Simulation summary

Task: estimate the rigid-ion Morse (force field) result for ZnCaO₂ in P-6m2, no. 187.
Answer: stiffness matrix element C11 105.2 GPa, stiffness matrix element C12 143.6 GPa, stiffness matrix element C13 50.82 GPa, stiffness matrix element C33 235.1 GPa and stiffness matrix element C44 50.82 GPa